Calculated properties

r2SCAN meta-GGA gives KLiBe2F6 (space group C2/c) a hole eff. mass (12° from ab-plane normal) of 4.8 m₀, a m_h* (∥ b) of 15 m₀ and an effective hole mass along a direction 12° from the a axis of 28 m₀. r2SCAN+rVV10 gives RbTlSrCl6 (space group P-31c) a hole effective mass in the ab plane of 30 m₀ and a c-axis hole mass m_h,c of 8.8 m₀.